Computed values

formula	symmetry	system	method	remark	result
AuGaSe2	P4_2/m	(1 0 1)-oriented surface, 4.4 Å film	HSEsol	-	calculated energy band gap 2.98 eV
PtNiAl2	Fm-3m	(1 1 0)-oriented surface, 10.5 Å film	r2SCAN meta-GGA	-	average nearest-neighbor distance 2.511 Å; film thickness measured between the outermost atomic centers 8.541 Å; shortest interatomic distance 2.435 Å
Zr5GaSn3	P63/mcm	Ta substituting for Zr (8-fold site), 1 in 20	HSE06 hybrid DFT	-	energy of substitution 0.86 eV
YRuIrSi2	I-4m2	neutral vacancy on the Y sublattice (V_Y), 25-atom cell, from the pure elements	rev-vdW-DF2	doubtful: it includes the strain energy of another functional's geometry	defect formation enthalpy ΔHf 5.12 eV